Calculated properties

* MnAu2Ag (I-4m2): PBEsol lowest zone-centre optic mode frequency (negative when imaginary) 97.43 1/cm
* UI2O8 (P21/c): HSE06 calculated maximum bandgap in the neighbourhood of the Fermi energy 4.038 eV, calculated occupied-unoccupied gap 4.038 eV
* YScAlInN4 (P2/m): WC ΔE_f -1.39 eV atom⁻¹
* Li4UO5 (I4/m): HSE06 calculated energy gap 4.14 eV
* YInN2 (Pmmm): SevenNet-l3i5 (machine-learned potential) Hill shear modulus 80.21 GPa, Young's modulus (Voigt–Reuss–Hill average) 205.9 GPa, highest zone-center phonon frequency of the computed cell 516.2 1/cm, Poisson's ratio (Hill) 0.283, polycrystalline longitudinal elastic wave velocity v_l 6.213 km s⁻¹, polycrystalline transverse sound velocity 3.417 km s⁻¹
* AlSeAt (C2/m), neutral At vacancy, 36-atom cell: DD-PBE0 calculated maximum bandgap in the neighbourhood of the Fermi energy 2.070 eV, calculated occupied-unoccupied gap 2.070 eV, net spin magnetic moment per cell 1 μ_B, maximum local spin moment 0.235 μ_B
* ScGeSe (1 0 0) (P4/nmm), 7.3 Å film: N12 calculated energy gap 0.21 eV
* GeSiN2O (Pc), Se atom occupying an O lattice site (next to 1 Ge and 1 Si), 1 in 8: r²SCAN+D3(BJ) (remark: doubtful: it includes the strain energy of another functional's geometry) ΔE_sub 5.25 eV
* PtAg3 (I4/mmm), (100) surface, 8.1 Å film: vdW-DF3-opt1 work function Φ 4.96 eV
* CsAgO (I4/mmm), Ni atom occupying an Ag lattice site, 1 in 12: r2SCAN ΔE_sub -0.42 eV
* MgAu6Zn5 (0 0 1) (Immm), 6.6 Å film: r²SCAN+SOC calculated energy gap 0.00 eV
* Nb3In (Pm-3n), Li substituting for In, 1 in 8: PET-OMat-S (machine-learned potential) ΔE_sub 1.38 eV
* Fr2NaLiTe2 (P-4m2): PBEsol energy of mixing ΔE_mix (reference states: FrNaTe and FrLiTe, both in space group P4/nmm) 18.13 meV atom⁻¹
* Ta2BSe2 (R-3m): LDA (remark: doubtful: it includes the strain energy of another functional's geometry) ΔE_f -0.81 eV atom⁻¹
* Sn3Ge5Si4 (Cm), neutral Sn-on-Si antisite (next to 1 Ge and 3 Sn), 36-atom cell, from the pure elements: r2SCAN defect formation energy 0.35 eV
* Zr4NbN4 (1 0 0) (I4/m), 3.5 Å film: PBEsol calculated energy gap 0.00 eV